DFT results

DD-RSH-CAM run on In4AsP3 (space group P-43m, No. 215), boron atom occupying a phosphorus lattice site, an ordered alloy finished: (2−/−) charge transition level above the VBM = 0.60 eV, (2−/−) charge transition level below the CBM = 0.58 eV
r2SCAN with HSE06 band edges run on rhombohedral YOF (space group R-3m, No. 166), interstitial nitrogen atom (remark: a lower state may be missing; the host's gap may be too narrow) finished: (+/2+) charge transition level above the VBM = 1.95 eV, (+/2+) charge transition level below the CBM = 4.69 eV, (−/+) charge transition level above the VBM = 2.78 eV, (−/+) charge transition level below the CBM = 3.86 eV
r2SCAN with HSE06 band edges + a polaron self-interaction correction run on ferroelectric TaLiO3, interstitial zinc atom (remark: a lower state may be missing; the host's gap is unsure; the guest may have taken a host atom's site) finished: (+/2+) charge transition level above the VBM = 4.95 eV, (+/2+) charge transition level below the CBM = 0.49 eV
HISS run on monoclinic HfO2 (space group P21/c, No. 14), strontium atom occupying a hafnium lattice site, net spin 2 μB at charge +2 and 1 μB at charge +1, in a metastable form at charge +1 (remark: the host itself traps this carrier about as well; this method missed its lab check) finished: (+/2+) charge transition level above the VBM = 0.93 eV, (+/2+) charge transition level below the CBM = 5.64 eV
r2SCAN+rVV10 run on Pt_Se point defect in suspended monolayer 2H-WSe2 (remark: such values missed their lab check) finished: (−/0) charge transition level above the VBM = 1.79 eV, (−/0) charge transition level below the CBM = -0.09 eV, CTL (0/-1) w.r.t. vacuum = -3.56 eV
DFT-r2SCAN run on diamond cubic Si (space group Fd-3m, No. 227), hydrogen–gold complex (H_i–Au_Si), net spin 2 μB at charge 0 and 1 μB at charge -1 (remark: the spin is unsure; this method missed its lab check) finished: (−/0) charge transition level above the VBM = 0.44 eV, (−/0) charge transition level below the CBM = 0.33 eV
r2SCAN+rVV10 run on Ir_W point defect in suspended monolayer 2H-WS2 (remark: such values missed their lab check) finished: (−/0) charge transition level above the VBM = 1.43 eV, (−/0) charge transition level below the CBM = 0.54 eV, CTL (0/-1) w.r.t. vacuum = -4.52 eV
HISS run on beta-Si3N4, vacancy–germanium complex (V_N–Ge_Si), on the N site with 3 Si neighbours at a mean 1.73 Å, net spin 1 μB at charge 0 and 0 μB at charge -1, in a metastable form at charge -1 (remark: this method missed its lab check) finished: (−/0) charge transition level above the VBM = 3.56 eV, (−/0) charge transition level below the CBM = 3.07 eV
dielectric-dependent range-separated hybrid r2SCAN run on adsorbed chlorine atom on a freestanding β-Sb monolayer (remark: such values missed their lab check) finished: (0/+) charge transition level above the VBM = 0.66 eV, (0/+) charge transition level below the CBM = 1.87 eV, CTL (+1/0) w.r.t. vacuum = -4.97 eV, (−/0) charge transition level above the VBM = 1.12 eV, (−/0) charge transition level below the CBM = 1.40 eV, CTL (0/-1) w.r.t. vacuum = -4.50 eV
DFT-HSE06 run on ferroelectric LiNbO3 (space group R3c), interstitial W (remark: a lower state may be missing; spin-orbit coupling matters here, and is left out; less sure for a partly filled d or f shell; an unsure finite-size correction; the host's gap is unsure; the guest may have taken a host atom's site; this method missed its lab check) finished: (5+/6+) charge transition level above the VBM = 3.30 eV, (5+/6+) charge transition level below the CBM = 1.93 eV
DFT-HSE06 run on ZrHfO4 (space group P21, No. 4), antimony atom occupying a zirconium lattice site, an ordered alloy (remark: the host's gap may be too narrow; this method missed its lab check) finished: (−/+) charge transition level above the VBM = 3.25 eV, (−/+) charge transition level below the CBM = 2.49 eV
DD-RSH-CAM run on zinc-blende InP (space group F-43m, No. 216), iron atom occupying an indium lattice site (remark: less sure for a partly filled d or f shell; this method missed its lab check) finished: (−/0) charge transition level above the VBM = 0.68 eV, (−/0) charge transition level below the CBM = 0.77 eV [experiment: InP (F-43m): defect level above the valence band 0.7 eV (for Fe, single acceptor (0/-)), defect level below the conduction band 0.66 eV (for Fe, deep acceptor, electrical transport)]
rev-vdW-DF2 run on Al_S point defect in suspended monolayer 2H-MoS2 (remark: such values missed their lab check) finished: (0/+) charge transition level above the VBM = 0.21 eV, (0/+) charge transition level below the CBM = 1.52 eV, CTL (+1/0) w.r.t. vacuum = -5.95 eV, (−/0) charge transition level above the VBM = 1.16 eV, (−/0) charge transition level below the CBM = 0.57 eV, CTL (0/-1) w.r.t. vacuum = -5.00 eV
DD-r2SCAN run on β-Ga2O3 (space group C2/m, No. 12), titanium–carbon complex (Ti_Ga–C_O), in its lowest form at each charge (remark: the pair may not be bound; its two charges lie on unlike sites or axes; not checked against measurements) finished: (+/3+) charge transition level above the VBM = 2.60 eV, pressure coefficient of the (+3/+1) transition level relative to the valence band maximum = -7 meV/GPa, ∂(E_CBM − ε(+3/+1))/∂P = 52 meV/GPa
DFT-HSE06 run on 2H-MoSe2, interstitial aluminum atom (remark: a lower state may be missing; a charge may not be stable; this method missed its lab check) finished: (2+/3+) charge transition level above the VBM = 0.09 eV, (2+/3+) charge transition level below the CBM = 1.33 eV
G0W0@r2SCAN + r2SCAN relaxation energies run on cubic Y2O3 (space group Ia-3), Pd on Y's site, on the 8a site with 6 O neighbours at a mean 2.28 Å (remark: less sure for a partly filled d or f shell; a charge may not be stable; the host's gap may be too narrow; not converged with the cell's size; not checked against measurements) finished: (3−/2−) charge transition level above the VBM = 4.42 eV
G0W0@r2SCAN + r2SCAN relaxation energies run on hexagonal La2O3 (space group P-3m1, No. 164), cerium atom occupying a lanthanum lattice site (remark: less sure for a partly filled d or f shell; r2SCAN misplaces the host's 4f levels; the host's gap may be too narrow; a doubtful quasiparticle; not converged with the cell's size; not checked against measurements) finished: (0/+) charge transition level above the VBM = 2.88 eV
r2SCAN+rVV10 with spin–orbit coupling run on Cl adatom defect on a suspended 1T-SnS2 monolayer (remark: such values missed their lab check) finished: (−/+) charge transition level above the VBM = 1.32 eV, (−/+) charge transition level below the CBM = 0.64 eV, CTL (+1/-1) w.r.t. vacuum = -5.79 eV
DFT-r2SCAN run on N_O in amorphous In-Ga-Zn-O (In:Ga:Zn = 2:1:3), at an O site originally bonded to Zn at 1.89 Å, In at 2.05 Å, In at 2.12 Å (remark: a learned potential made the glass; not checked against measurements, and a related check on crystals missed; one site in one model) finished: (−/+) charge transition level above the VBM = 0.87 eV
DFT-r2SCAN run on wurtzite GaN (space group P63mc), interstitial Co, in its lowest form at each charge (remark: not checked against measurements) finished: (+/2+) charge transition level above the VBM = 0.47 eV, pressure coefficient of the (+2/+1) transition level relative to the valence band maximum = -12 meV/GPa, ∂(E_CBM − ε(+2/+1))/∂P = 47 meV/GPa
DFT-r2SCAN run on m-ZrO2, rhodium atom occupying a zirconium lattice site, in its lowest form at each charge (remark: not checked against measurements) finished: (−/0) charge transition level above the VBM = 1.34 eV, pressure coefficient of the (0/-1) transition level relative to the valence band maximum = 10 meV/GPa, ∂(E_CBM − ε(0/-1))/∂P = -9 meV/GPa
r2SCAN with HSE06 band edges run on 4H-SiC, calcium atom occupying a carbon lattice site, on the 2b site with 4 Si neighbours at a mean 1.88 Å (remark: an unsure finite-size correction; the host's gap may be too narrow) finished: (3+/4+) charge transition level above the VBM = 0.41 eV, (3+/4+) charge transition level below the CBM = 2.73 eV, (2+/3+) charge transition level above the VBM = 1.06 eV, (2+/3+) charge transition level below the CBM = 2.08 eV
dielectric-dependent range-separated hybrid r2SCAN run on C-doped puckered SnSe monolayer, C on the Se sublattice, free-standing (remark: depends on the cell's size; one charge is never the lowest in HSE06 (negative U); such values missed their lab check) finished: (0/+) charge transition level above the VBM = 0.14 eV, (0/+) charge transition level below the CBM = 2.05 eV, CTL (+1/0) w.r.t. vacuum = -4.94 eV
DFT-HSE06 run on substrate-free 1L h-BN with one adsorbed Se atom (remark: such values missed their lab check) finished: (0/+) charge transition level above the VBM = -0.08 eV, CTL (+1/0) w.r.t. vacuum = -6.65 eV, (−/0) charge transition level above the VBM = 3.73 eV, CTL (0/-1) w.r.t. vacuum = -2.84 eV
HSEsol run on w-AlN, hydrogen–magnesium complex (H_i–Mg_Al), in its lowest form at each charge (remark: not checked against measurements) finished: (0/+) charge transition level above the VBM = 0.09 eV, pressure coefficient of the (+1/0) transition level relative to the valence band maximum = -4 meV/GPa, ∂(E_CBM − ε(+1/0))/∂P = 46 meV/GPa
r2SCAN+rVV10 with HSE06 band edges + a hydrogenic model with r2SCAN's band mass run on α-SnO (space group P4/nmm), Bi on Sn's site (remark: an unsure finite-size correction; spin-orbit coupling matters here, and is left out; this method missed its lab check) finished: (0/+) charge transition level above the VBM = 0.26 eV, (0/+) charge transition level below the CBM = 0.01 eV
r2SCAN with HSE06 band edges run on Aurivillius-phase Ta2Bi2SrO9 (space group Cmc21, No. 36), potassium atom occupying a bismuth lattice site (remark: the host's gap is unsure; the carriers probably lie mostly on the host's atoms) finished: (+/2+) charge transition level above the VBM = 1.13 eV, (+/2+) charge transition level below the CBM = 2.64 eV
r2SCAN+rVV10 with spin–orbit coupling run on S adatom defect on a suspended 1T-ZrS2 monolayer (remark: such values missed their lab check) finished: (0/2+) charge transition level above the VBM = -0.04 eV, (0/2+) charge transition level below the CBM = 1.54 eV, CTL (+2/0) w.r.t. vacuum = -6.80 eV, (2−/0) charge transition level above the VBM = 1.57 eV, (2−/0) charge transition level below the CBM = -0.08 eV, CTL (0/-2) w.r.t. vacuum = -5.19 eV
HSE06 + a hydrogenic model with r2SCAN's band mass run on tetragonal BaTiO3 (space group P4mm), interstitial Zn (remark: the perfect host is probably unstable at 0 K; a lower state may be missing; the host's gap is unsure; this method missed its lab check) finished: (+/2+) charge transition level above the VBM = 3.37 eV, (+/2+) charge transition level below the CBM = 0.00 eV, (0/+) charge transition level above the VBM = 3.37 eV, (0/+) charge transition level below the CBM = 0.00 eV
DD-r2SCAN run on InGaZnO4 (space group P2/m), Pt on Ga's site, with its cations ordered, net spin 1 μB at charge +2 and 0 μB at charge +1 finished: (+/2+) charge transition level above the VBM = 0.91 eV, (+/2+) charge transition level below the CBM = 3.17 eV
r2SCAN+rVV10 with spin–orbit coupling run on extra Sn atom on the surface of free-standing puckered monolayer SnS (remark: an unsure charge correction; such values missed their lab check) finished: (2−/−) charge transition level above the VBM = 1.73 eV, (2−/−) charge transition level below the CBM = 0.05 eV, CTL (-1/-2) w.r.t. vacuum = -3.23 eV
DD-RSH-CAM run on rutile MgF2 (space group P42/mnm, No. 136), sulfur atom occupying a fluorine lattice site (remark: a lower state may be missing; an unsure finite-size correction; a charge may not be stable; the carriers may be the host's own; the host's gap may be too wide; this method missed its lab check) finished: (4+/5+) charge transition level above the VBM = 3.49 eV, (4+/5+) charge transition level below the CBM = 10.72 eV